| Crystal | Symmetry | Method | Remark | Result |
|---|---|---|---|---|
| mercuric fluoride (110) [Fm$\bar{3}$m] on germanium(110) [Fd$\bar{3}$m], fit 2 | - | r2SCAN+rVV10 | - | W$_{sep}$ 2.31 J m-2; shortest interatomic distance across the interface 1.79 angstrom; interface dipole potential step ΔV 0.834 eV |
| P-62m Pd2Si(10-10) on P63/mmc Sr(10-10), fit 2 | - | r2SCAN+rVV10 | - | shortest interatomic distance across the interface 2.85 angstrom; work function of Pd$_2$Si minus that of Sr 2.02 eV |
| titanium nitride (100) [Fm$\bar{3}$m] on CsS(010) [Immm] | - | r2SCAN+rVV10 | - | shortest interatomic distance across the interface 2.57 angstrom; interface dipole potential step ΔV 0.521 eV |
| nickel diantimonide (110) [Pnnm] contact on barium tungstate (001) [I4$_1$/a] | - | r2SCAN+rVV10 with HSE06 band edges | this method failed a lab check: a barrier's change between two metals on one substrate | n-type SBH 2.23 eV; p-type SBH 3.99 eV |
| PrMg(100) [Pm$\bar{3}$m] on copper selenophosphate (010) [Pmn2$_1$] | - | r2SCAN+rVV10 | this method failed a lab check: work of separation | W$_{sep}$ 3.64 J m-2 |
| ScAl$_3$C$_3$(0001) [P6$_3$/mmc]/zinc gallate (111) [Fd$\bar{3}$m] heterostructure | - | r2SCAN+rVV10 with HSE06 band edges | - | VBO (ScAl$_3$C$_3$ − ZnGa$_2$O$_4$) 4.27 eV; CBO (ScAl$_3$C$_3$ − ZnGa$_2$O$_4$) 0.576 eV |
| iridium triarsenide (110) [Im$\bar{3}$]/indium phosphide (110) [F$\bar{4}$3m] heterostructure | - | r2SCAN+rVV10 with HSE06 band edges | - | VBO (IrAs$_3$ − InP) 1.44 eV; CBO (IrAs$_3$ − InP) 0.789 eV |
| Fd-3m LaRh2(110) on P-4m2 InGaSb2(100) [zincblende (110)], fit 2 | - | r2SCAN+rVV10 | - | shortest interatomic distance across the interface 2.58 angstrom; interface dipole potential step ΔV -0.766 eV |
| zinc tin phosphide (101) [I$\bar{4}$2d] on indium nitride (11$\bar{2}$0) [P6$_3$mc] | - | r2SCAN+rVV10 | - | W$_{sep}$ 1.58 J m-2; shortest interatomic distance across the interface 1.75 angstrom; interface dipole potential step ΔV 0.454 eV |
| beryllium/zinc sulfide (110) Schottky junction | - | r2SCAN | - | interface energy 1.43 J m-2 |
| lanthanum gallate (100) [Pnma]/copper zinc germanium sulfide (110) [I$\bar{4}$2m] heterostructure, fit 2 | - | r2SCAN+rVV10 with HSE06 band edges | - | VBO (LaGaO$_3$ − Cu$_2$ZnGeS$_4$) -1.65 eV; CBO (LaGaO$_3$ − Cu$_2$ZnGeS$_4$) 2.20 eV |
| C2/m AlWO4(20-1) on P4mm BaTiO3(110) | - | r2SCAN+rVV10 with HSE06 band edges | - | VBO (AlWO$_4$ − BaTiO$_3$) 0.258 eV; CBO (AlWO$_4$ − BaTiO$_3$) -0.697 eV |
| V6Ga2N | P-3m1 | r2SCAN | - | theoretical density 6.73 g/cm³; energy above the lowest-energy combination of other phases -7 meV atom⁻¹; cohesive energy of the solid 4.84 eV atom⁻¹; N(E$_F$) 0.67 per eV per atom |
| lanthanum oxide (0001) [P$\bar{3}$m1]/lead selenide (111) [Fm$\bar{3}$m] heterostructure | - | r2SCAN+rVV10 with HSE06 band edges | - | VBO (La$_2$O$_3$ − PbSe) -3.01 eV; CBO (La$_2$O$_3$ − PbSe) 1.95 eV |
| La$_2$BiO$_2$(101) [I4/mmm] on titanium disilicide (111) [Fddd] | - | r2SCAN+rVV10 | - | W$_{sep}$ 1.39 J m-2; shortest interatomic distance across the interface 1.69 angstrom; work function of La$_2$BiO$_2$ minus that of TiSi$_2$ -2.28 eV |
| magnesium sulfide (100) [Fm$\bar{3}$m] on Y$_2$MoO$_6$(010) [C2/c] | - | r2SCAN+rVV10 | - | W$_{sep}$ 1.39 J m-2; shortest interatomic distance across the interface 1.93 angstrom; interface dipole potential step ΔV -0.119 eV |